1. Ir1 Pd1 Pt2 [#123]: r²SCAN resistivity times mean free path along worst axis 6.54 ×10⁻¹⁶ Ω m², spin polarisation of current -9 %
2. Cu2 Ru1 Y4 Zn1 [#166]: r²SCAN field gradient Vzz (Ru) 2.15 ×10²¹ V/m², field gradient's asymmetry (Ru) 0.00, quadrupole coupling size (Ru) 23.9 MHz, highest NQR line (Ru) 7.17 MHz, field gradient Vzz (Cu) -0.24 ×10²¹ V/m², field gradient's asymmetry (Cu) 0.00
3. Bi1 C2 In1 Nb4 [#187]: r²SCAN calculated band gap with spin-orbit coupling 0.00 eV
4. Ba4 Fe3 O12 Sr1 [#229]: HSE06 sizes of the largest moments within atomic spheres (Fe) 3.13 μB, sizes of the largest moments within atomic spheres (O) 0.17 μB
5. C1 Nb2 [#164]: r²SCAN resistivity times mean free path along worst axis 26.7 ×10⁻¹⁶ Ω m²
6. Ir1 La4 Pd1 [#15]: r²SCAN electrons per atom (filled shells, La 5d) 2.1, band centre from the Fermi level (filled shells, La 5d) -1.75 eV, electrons per atom (filled shells, La 4f) 0.2, band centre from the Fermi level (filled shells, La 4f) -2.15 eV, electrons per atom (filled shells, Ir 5d) 7.9, band centre from the Fermi level (filled shells, Ir 5d) -2.90 eV
7. KCuSnTe3 [P21/m]: r²SCAN+rVV10 states at the Fermi level 0.10 per eV per atom
8. Ir1 Ta1 Ti1 V1 [#216]: r²SCAN reflectance (450 nm) 59 %, reflectance (550 nm) 61 %, reflectance (633 nm) 60 %, reflectance (650 nm) 60 %